First-principles data

We ran r²SCAN+rVV10 on a freestanding (100)-oriented tetragonal HfO2 (P42/nmc) thin film with a thickness of 8 cation layers (Miller indices refer to a 3.6 × 3.6 × 5.2 Å cell, 1×2 supercell, clean surfaces) (remark: not checked against measurements; it may have no barrier to the lower form; only metastable) and found that its ⟨d_bond⟩ in cation layer 7 from the higher-E_vac face is 2.131 Å and its ⟨d_bond⟩ in cation layer 8 from the higher-E_vac face is 2.112 Å.
When an unsupported 8-cation-layer (011) slab cleaved from ferroelectric o-ZrO2 (Pca21) (polar c axis, 3 NH substituting for O per face in a 38 Å² surface cell) is calculated with r²SCAN+rVV10 (remark: not checked against measurements; it may have no barrier to the lower form; only metastable), the ⟨d_bond⟩ in cation layer 7 from the P+ face is 2.173 Å and the ⟨d_bond⟩ in cation layer 8 from the P+ face is 2.152 Å.
When a free-standing Hf0.5Zr0.5O2 slab (parent phase: antipolar orthorhombic Pbca, orientation: (210), cation layers: 8) (clean slab, Hf and Zr on alternating planes, indexed to a 10.0 × 5.2 × 5.1 Å bulk cell) is calculated with r²SCAN+rVV10 (remark: not checked against measurements), the ⟨d_bond⟩ in cation layer 7 from the higher-E_vac face is 2.137 Å and the ⟨d_bond⟩ in cation layer 8 from the higher-E_vac face is 2.069 Å.